DFT results

| Compound | Space group | System | Functional | Remark | Result |
|---|---|---|---|---|---|
| KMnF4 | No. 14 | (010) facet, 3.8 Å film | BEEF-vdW | - | electron affinity 5.46 eV |
| SnBGe10 | No. 1 | far pair | DFT-r2SCAN | doubtful | pair interaction energy (negative = attractive) 0.090 eV |
| CaSc2Zr3N6 | No. 2 | substitutional titanium impurity at the zirconium site (site 2 of 2), 1 in 9 | DFT-r2SCAN | - | unit cell dimension a 3.230 Å; b-axis length 6.511 Å; length of lattice vector c 7.246 Å; mean distance between the dopant and its 6 nearest neighbours 2.237 Å; volumetric strain based on volume per atom -1.131 % |
| GaVO4 | No. 63 | - | DFT-r2SCAN | - | E_form -2.33 eV per atom |
| NiAg2Cu2Ir2 | No. 8 | - | MACE-MPA-0 (machine-learned potential) | - | E_form 0.34 eV per atom |
| IrCoPtAl | P4mm | (110) surface, 3.9 Å film | SCAN+rVV10 | doubtful: it includes the strain energy of another functional's geometry | γ_surf 2.45 J m⁻² |
| ordered MgGeSe1.5Te1.5 | No. 8 | - | DFT-r2SCAN | - | E_form -0.43 eV per atom |
| Ba4Au3 | No. 166 | - | SCAN+rVV10 | doubtful: it includes the strain energy of another functional's geometry | E_form -0.77 eV per atom |
| Rh4PdAl5 | No. 123 | - | DFT-PBEsol | - | density of states within about 0.4 eV of the Fermi energy 0.305 states/eV per atom |
| SrLa2P | No. 160 | (11-20) facet, 6.1 Å film | DFT-PBEsol | - | γ_surf 0.77 J m⁻² |
| La2GeBr2 | No. 164 | - | r²SCAN+D3(BJ) | - | unit cell dimension a 4.418 Å; length of lattice vector c 9.881 Å |
| Zr2CoPt | Pmc21 | - | DFT-HSE06 | - | density of states within about 0.4 eV of the Fermi energy 0.562 states/eV per atom |
| CaPd4Ge2 | No. 136 | (001) facet, 5.8 Å film | DFT-r2SCAN | - | density of states within about 0.2 eV of the Fermi energy 0.375 states/eV per atom |
| ordered W0.5Mo0.5S0.5Se1.5 | No. 26 | - | rVV10 | - | E_form -0.63 eV per atom |
| Y3Cu8Ga | Cm | Ag substituting for Cu (site 2 of 4), 1 in 24 | DFT-r2SCAN | - | density of states within about 0.4 eV of the Fermi energy 0.510 states/eV per atom |
| Ag4Cu5 | No. 2 | (001) facet, 5.8 Å film | DFT-HSE06 | doubtful | density of states within about 0.2 eV of the Fermi energy 0.223 states/eV per atom |